Simulation summary

[DFT (r2SCAN)] As8Ga6GeMg (space group F-43m): density ρ = 4.95 g/cm³, energy relative to competing phases = 40 meV atom⁻¹, cohesive energy (E_coh) = 3.24 eV per atom, DOS at EF = 0.01 per eV per atom
[r2SCAN+rVV10] Cu3P2Ti (space group Pmc21): density ρ = 6.44 g/cm³, energy relative to competing phases = 79 meV atom⁻¹, cohesive energy (E_coh) = 4.50 eV per atom, DOS at EF = 0.40 per eV per atom
[r2SCAN+U] Mn2O5W (space group C2/c): E_form = -2.13 eV per atom
[DFT (r2SCAN)] GaN2Sc (space group Pmn21): density ρ = 5.18 g/cm³, energy relative to competing phases = 32 meV atom⁻¹, cohesive energy (E_coh) = 5.50 eV per atom
[DFT (r2SCAN)] TiNi (space group Cc): E_form = -0.37 eV per atom; vs experiment: TiNi (B2, Pm-3m): formation enthalpy = -68 kJ/mol
[r2SCAN+rVV10] Ni3InP5 (space group P4/mbm): volume per atom = 15.9 Å3/atom
[r2SCAN+U] BMnO5Y (space group P21/c): total magnetic moment per atom = 0.00 μ_B/atom
[DFT (r2SCAN)] (0001)-oriented corundum-type cobalt(III) oxide surface, NSP calculation: surface energy = 2.03 J/m^2
[r2SCAN+rVV10] ScHg2Sn (space group Cmcm): density ρ = 10.74 g/cm³, energy relative to competing phases = 68 meV atom⁻¹, cohesive energy (E_coh) = 2.59 eV per atom, DOS at EF = 0.39 per eV per atom
[DFT (r2SCAN)] BBeF6Rb (space group Pm): density ρ = 2.40 g/cm³, energy relative to competing phases = 112 meV atom⁻¹, cohesive energy (E_coh) = 5.00 eV per atom
[DFT (r2SCAN)] PSV6 (space group Pm-3): total magnetic moment per atom = 0.00 μ_B/atom
[DFT (r2SCAN)] (100)-oriented Cr5Si3 surface (space group I4/mcm): surface energy = 1.85 J/m^2